At the r2SCAN+rVV10 level, RbZnAs (space group P6_3/mmc) shows a ΔH_f of -0.57 eV/atom.
According to DFT (r2SCAN), CsRuO3 (space group Pbcm) has a ΔH_f of -1.20 eV/atom.
At the r2SCAN+U level, O3-LiCrO2 shows a ΔH_f of -2.41 eV/atom.
At the r2SCAN+rVV10 level, Bi2Cd2Se5 (space group P-3m1) shows a ΔH_f of -0.50 eV/atom.
According to DFT (r2SCAN), HfMnSi2 (space group Pbam) has a ΔH_f of -0.61 eV/atom.
At the rev-vdW-DF2 level, YBi3O4S2 (space group Cm) shows a ΔH_f of -1.62 eV/atom.
At the DFT (r2SCAN) level, Na3GdO3 (space group I4_132) shows a ΔH_f of -2.19 eV/atom.
According to DFT (r2SCAN), MnAs2 (space group I2_12_12_1) has a ΔH_f of -0.15 eV/atom.
At the r2SCAN+U level, BaCrF4 (space group R-3) shows a ΔH_f of -3.40 eV/atom.
At the r2SCAN+rVV10 level, BiGeTaO6 (space group P-1) shows a ΔH_f of -2.26 eV/atom.
According to DFT-PBE, LaMgSb (space group I4/mmm) has a ΔH_f of -0.83 eV/atom.
According to r2SCAN+rVV10, C28P10OCl6 (space group P1) (spin-restricted) has a ΔH_f of -0.20 eV/atom.
At the DFT (r2SCAN) level, Ni3Al3Si4 (space group Im-3m) shows a ΔH_f of -0.34 eV/atom.
According to DFT (r2SCAN), Mn2RuP2 (space group P-4m2) has a ΔH_f of -0.54 eV/atom.
According to DFT (r2SCAN), PmLuO3 (space group Cm) has a ΔH_f of -3.74 eV/atom.
At the DFT-PBE level, Mo9P (space group Amm2) shows a ΔH_f of -0.09 eV/atom.
At the r2SCAN+rVV10 level, Hg3Te2Se (space group C2) shows a ΔH_f of -0.18 eV/atom.
At the r2SCAN+rVV10 level, Cs2NaIrI6 (space group Fm-3m) shows a ΔH_f of -1.04 eV/atom.
According to DFT-PBE, LiAg2Ge (space group Fm-3m) has a ΔH_f of -0.17 eV/atom.
At the DFT (r2SCAN) level, Li4Ni3O6 (space group C2/m) shows a ΔH_f of -1.52 eV/atom.
According to DFT (r2SCAN), Li7Zn6Pb3 (space group P-43m) has a ΔH_f of -0.20 eV/atom.
At the DFT (LDA) level, HfOsP (space group Pnma) shows a ΔH_f of -0.98 eV/atom.
According to r2SCAN+rVV10, LiSr2Mg2N3 (space group R-3m) has a ΔH_f of -0.65 eV/atom.
According to r2SCAN+rVV10, MnSbO4 (space group I4_1/a) has a ΔH_f of -1.85 eV/atom.